First-principles data

| formula | system | theory | remark | mean Cl-Zn ICOHP (added Cl bonded to 1 Ga and 1 Zn) [eV] | mean Cl-Zn bond order ICOBI (added Cl bonded to 1 Ga and 1 Zn) | mean Cl-Ga ICOHP (added Cl bonded to 1 Ga and 1 Zn) [eV] | mean Cl-Ga bond order ICOBI (added Cl bonded to 1 Ga and 1 Zn) |
|---|---|---|---|---|---|---|---|
| initially bare amorphous InGaZnO4, after adsorbing 6.0 HCl per nm² | 1.16 nm² cell | r²SCAN+rVV10 | a rebuilt layer, which a real surface needn't reach; from a provisional projection; one patch of a glass that a learned potential made | -1.75 | 0.26 | -3.61 | 0.44 |